Ta2W3 (space group R-3m, No. 166), uniaxial strain ε = -4.5% along [0001]
functional: HSE06
average DOS within approximately ±0.2 eV of the Fermi level: 0.449 states/eV per atom